Calculated properties

When the (100) Pd2GeSi surface (Pmn21) (film thickness 5.2 Å) is calculated with DFT-r2SCAN (remark: doubtful: it includes the strain energy of another functional's geometry), the γ_surf is 1.3 J m-2.

When HfTiSi4 (P21/m) is calculated with DFT-PBEsol, the ΔHf is -0.7 eV/atom.

We ran DFT-PBE on bismuth incorporated on the molybdenum sublattice in a sheet of MoTe2 (with 25% bismuth) and found that its DOS near EF (about ±0.4 eV) is 0.431 states/eV per atom.

We ran LAK on the (0001) trigonal Te surface (film thickness 9.9 Å) (remark: doubtful: it includes the strain energy of another functional's geometry) and found that its γ_surf is 0.4 J m-2.

We ran DFT-r2SCAN on the (10-10) surface of delta′-NbN (P63/mmc) (7.7 Å film) and found that its mean nearest-neighbour distance is 2.157 Å, its slab thickness between the outermost nuclei is 6.449 Å and its shortest interatomic distance is 2.130 Å.

We ran DFT-PBE on Mg2TiGeO6 (R3) and found that its average electron effective mass is 1.35 m0.

When lead incorporated on the gallium sublattice in In3GaP4 (Amm2) (doped at 1 in 4, biaxially strained by -0.75% in the (001) plane) is calculated with DFT (LDA), the calculated gap between the highest occupied and lowest unoccupied levels is 0.000 eV.

When Ti3SiO8 (C222) is calculated with DFT-PBEsol, the Si–neighbour distance averaged over the 6 closest atoms is 1.801 Å.

When the (11-20) In2GaPAs2 surface (P3m1) (film thickness 4.2 Å) is calculated with DFT-PBE, the electron affinity χ is 3.7 eV.

We ran DFT-HSE06 on Ge2SiN4 (Pm) and found that its calculated widest gap in the density of states around EF is 4.470 eV and its calculated gap between the highest occupied and lowest unoccupied levels is 4.470 eV.

When the (100) OsS2 surface (Pnnm) (film thickness 9.0 Å) is calculated with DFT-r2SCAN, the mean nearest-neighbour distance is 2.223 Å, the slab thickness between the outermost nuclei is 8.557 Å and the shortest interatomic distance is 2.142 Å.

When the (110) Ti2TaWN2 surface (P4mm) (film thickness 8.6 Å) is calculated with DFT-PBEsol, the DOS near EF (about ±0.2 eV) is 0.529 states/eV per atom.

When the (11-20) surface of ferroelectric LiTaO3 (R3c) (10.4 Å film) is calculated with DFT-PBE, the calculated band gap is 3.5 eV. Experimentally, bulk LiTaO3 (R3c) has a band gap of 4.7 eV.

When the (11-20) wurtzite InSb surface (film thickness 9.4 Å) is calculated with HSEsol, the ionization potential is 5.2 eV. In the lab, InSb (F-43m) shows an ionisation energy of 4.77 eV (photothreshold).

We ran DFT-PBE on an ultrathin sheet of tolbachite (CuCl2) (2L) and found that its largest local magnetic moment (spin contribution) is 0.509 Bohr magnetons.

We ran PBE+D3(BJ) on an ultrathin sheet of ScNbPS2 (R3m) (1L nanosheet) and found that its ΔHf is -1.2 eV/atom.

We ran DFT-PBEsol on the (100) Co2NiSi6 surface (I4/mmm) (film thickness 7.6 Å) and found that its work function Φ is 5.2 eV.

We ran DFT-r2SCAN on RuIrO4 (Cmmm) and found that its unit-cell edge length a is 6.349 Å, its unit cell dimension b is 6.360 Å, its c-axis length is 3.148 Å, its density is 9.335 g/cm3, its mean nearest-neighbour distance is 1.953 Å and its shortest interatomic distance is 1.939 Å.

We ran PET-OMat-S (machine-learned potential) on Mo substituting for Nb in Tl3NbSe4 (I-43m) (1 in 4) and found that its substitution energy E_sub is 1.4 eV.

When the (100) GePb2 surface (I-4m2) (film thickness 9.3 Å) is calculated with PET-OMAD-S (machine-learned potential), the γ_surf is 0.1 J m-2.

When Pt10AuAlAsP (Pmm2) is calculated with PET-MAD-S 1.6 (machine-learned potential), the GH is 60.57 GPa, the E_VRH is 164.6 GPa, the maximum zone-centre vibrational frequency of the computational cell is 307.9 cm-1 and the alloy formation enthalpy from the Pmmm parent compounds Pt10AuAlP2 and Pt10AuAlAs2 is 3.250 meV atom⁻¹.

When a thin (100)-oriented layer of Y2AlSnGe2 (≈10-Å-thick layer with the outermost Y substituted by Sc, indices in the ordered crystal's lattice basis) is calculated with DFT-PBEsol (remark: doubtful), the DOS near EF (about ±0.2 eV) is 0.529 states/eV per atom.

We ran DFT-PBE on SnC3Si8 (Cm) (remark: doubtful: it includes the strain energy of another functional's geometry) and found that its alloy formation enthalpy from the Cm parent compounds SnSi2 and CSi2 is -36.77 meV atom⁻¹.

We ran HSE06@PBE on C substituting for N (site 4 of 8) in SiGe5N8 (Pm) (1 in 16) and found that its calculated gap between the highest occupied and lowest unoccupied levels is 1.984 eV, its net magnetic moment of the simulation cell (spin only) is 1 Bohr magnetons and its largest local magnetic moment (spin contribution) is 0.247 Bohr magnetons.